Simulation summary

1. bare Ru(0001), surface Ru atom (bonded to 9 Ru, and to Ga of the adsorbate; level with the adsorbate-free surface's top heavy atom; one of 3 alike) beside reacted GaEt3 (split into C2H5Ga (on Ru) and 2 × C2H5 (on Ru)), coverage 0.99 per nm²: RPBE ΔSCF on r2SCAN+rVV10 geometries (remark: its lab check passed, but had no case like this; other products may be lower) core-level Ru 3d5/2 binding energy (from the Fermi level, calibrated to one measured line) 279.61 eV, core-level Ru 3d5/2 binding-energy shift (relative to the substrate's own line) -0.39 eV
2. bare RuAl(110) surface, surface Ru atom (bonded to 6 Al and 4 Ru, and to N of the adsorbate; 0.2 Å above the adsorbate-free surface's top heavy atom) beside reacted SiH(NMe2)3 (split into C6H18N3Si (on Ru) and H (on Ru)), areal coverage of 1.00 per square nanometer: PBEsol ΔSCF on r2SCAN+rVV10 geometries (remark: its lab check passed, but had no case like this; its calibration, in a metal, may not carry over; other products may be lower) core-level Ru 3d5/2 binding energy (from the Fermi level, calibrated to one measured line) 278.91 eV